When vacancy-compensated Gd-doped ZrO2 in the antipolar Pbca structure, 6.25% Gd on cation sites, 1.56% V_O on O sites (film constrained in plane to the (001) net of the polar phase, biaxially strained by -3%, own lowest-energy orientation, alloy modeled by one Zr30Gd2O63 SQS) is calculated with DFT (LDA) (remark: not checked against measurements; 4f levels left out), the calculated E_gap (counting any defect levels) is 3.4 eV.
We ran DFT (r2SCAN) on lanthanum-doped wurtzite Al0.83Sc0.17N (16.7% of cation sites) (stress-free, Al32Sc8La8N48 SQS supercell, one configuration) (remark: the same calculation in HSE06 missed its lab check) and found that its calculated E_gap (counting any defect levels) is 2.5 eV.